Simulation summary

[DFT (r2SCAN)] trigonal Mg2B (P-3m1, no. 164), gallium-for-boron substitution (GaB), on 1 of 18 sublattice sites: a = 3.189 Å, lattice parameter c = 11.07 Å, ⟨d⟩ from the doped site to its 3 NNs = 2.032 Å, relative change in mean atomic volume = 2.776 %
[DFT (r2SCAN)] Pt3NiAl2 (C2/m), Ir substituting for Pt (next to 6 Al, 2 Ni and 4 Pt), 1 in 18: a = 3.905 Å, lattice constant b = 11.85 Å, lattice parameter c = 3.554 Å, ⟨d⟩ from the doped site to its 12 NNs = 2.684 Å, relative change in mean atomic volume = -0.252 %
[DFT (r2SCAN)] tetragonal TiTa3Co8 (P-4m2, no. 115), tin-for-tantalum substitution (SnTa) (next to 12 Co and 4 Ta), on 1 of 6 sublattice sites: a = 4.774 Å, lattice parameter c = 6.738 Å, ⟨d⟩ from the doped site to its 16 NNs = 2.858 Å, relative change in mean atomic volume = 0.666 %
[hybrid DFT (HSE06)] Te2SeO7, Bi substituting for Te in a sheet, 1 in 8: a = 4.912 Å, lattice constant b = 8.785 Å, thickness t measured between outermost atomic centres = 9.731 Å, ⟨d⟩ from the doped site to its 5 NNs = 2.270 Å, change in the in-plane area per atom = 2.257 %
[DFT (PBEsol)] Y2Pt4InGe3 (C222): a = 5.748 Å, lattice constant b = 5.800 Å, lattice parameter c = 11.17 Å
[DFT (r2SCAN)] orthorhombic HfSn2GeO8 (Immm, no. 71): a = 6.265 Å, lattice constant b = 6.629 Å, lattice parameter c = 6.671 Å, density ρ = 7.391 g/cm3, mean distance to the closest neighbouring atom = 1.970 Å, shortest nearest-neighbor distance = 1.909 Å
[DFT (r2SCAN)] monoclinic GaAlNP (Cm, no. 8), antimony-for-phosphorus substitution (SbP) (site 2 of 3), on 1 of 9 sublattice sites: a = 13.22 Å, lattice constant b = 3.520 Å, lattice parameter c = 8.302 Å, ⟨d⟩ from the doped site to its 4 NNs = 2.480 Å, relative change in mean atomic volume = 2.408 %
[DFT (r2SCAN)] hexagonal Hf5Ge3 (P6_3/mcm, no. 193), beryllium-for-germanium substitution (BeGe), on 1 of 12 sublattice sites: a = 7.933 Å, lattice parameter c = 5.540 Å, ⟨d⟩ from the doped site to its 11 NNs = 2.874 Å, relative change in mean atomic volume = -0.573 %
[rVV10] 2H-MoS2, erbium-for-molybdenum substitution (ErMo), on 1 of 8 sublattice sites: a = 3.289 Å, lattice parameter c = 12.30 Å, ⟨d⟩ from the doped site to its 6 NNs = 2.601 Å, relative change in mean atomic volume = 3.594 %
[DFT (r2SCAN)] monoclinic Cd2ZnTe3 (Pm, no. 6), arsenic-for-tellurium substitution (AsTe) (site 5 of 6), on 1 of 12 sublattice sites: a = 7.814 Å, lattice constant b = 4.458 Å, lattice parameter c = 11.09 Å, ⟨d⟩ from the doped site to its 4 NNs = 2.522 Å, relative change in mean atomic volume = -2.194 %
[DFT (r2SCAN)] tetragonal Mn2FeCoN4 (I-4, no. 82): a = 4.198 Å, lattice parameter c = 8.510 Å
[DFT (r2SCAN)] trigonal MgCd7O8 (P3m1, no. 156): a = 7.183 Å, lattice parameter c = 5.598 Å